DFT results

Hf2TiMo3N6 (P1), neutral N vacancy (site 1 of 2), 36-atom cell, from the pure elements; SOGGA11 (remark: doubtful: it includes the strain energy of another functional's geometry); defect formation energy: 2.94 eV